{"compound": "C₁₀H₈Cl₂N₂S₂Sn", "space_group": "C2/c, #15", "method": "r²SCAN+rVV10", "elastic stiffness C44 [GPa]": 8.3, "elastic stiffness C55 [GPa]": 8.1, "elastic stiffness C66 [GPa]": 7.2, "elastic stiffness C15 [GPa]": 2.2, "elastic stiffness C25 [GPa]": -3.4, "elastic stiffness C35 [GPa]": 2.3}
{"compound": "PtRhYSi₂", "space_group": "P4/nmm, #129", "method": "DFT-r2SCAN", "incompressibility [GPa]": 171}
{"compound": "Ca3Ga2Ge3", "space_group": "Cmcm", "method": "DFT-r2SCAN", "DOS at EF [per eV per atom]": 0.37}
{"compound": "Ca6In5Ge", "space_group": "Cmmm", "method": "DFT-r2SCAN", "free-carrier plasma frequency [eV]": 4.24, "square root of the mean-square Fermi velocity [×10⁵ m/s]": 6.76, "interconnect figure of merit ρλ [×10⁻¹⁶ Ω m²]": 20.2, "lowest Drude plasma frequency [eV]": 4.12, "largest principal value of ωp [eV]": 4.43, "ρλ product along the best axis [×10⁻¹⁶ Ω m²]": 19.8}
{"compound": "CoCuNaF₅", "space_group": "P-1, #2", "method": "r²SCAN+U", "magnetic moment [μ_B/atom]": 0.2}
{"compound": "Zn₂Na₂O₃", "space_group": "P2₁/c, #14", "method": "DFT-r2SCAN", "avg. Bader charge (Na) [e]": 0.86, "avg. Bader charge (Zn) [e]": 1.21, "avg. Bader charge (O) [e]": -1.38}
{"compound": "PrGa₃B₄O₁₂", "space_group": "R32, #155", "method": "DFT-r2SCAN", "energy separation between the two highest valence bands [eV]": 0.34}
{"compound": "NbSc₃", "space_group": "I4/mmm, #139", "method": "DFT-r2SCAN", "Sc 3d partial density of states at the Fermi level per eV per Sc atom": 0.56, "Nb 4d partial density of states at the Fermi level per eV per Nb atom": 0.74}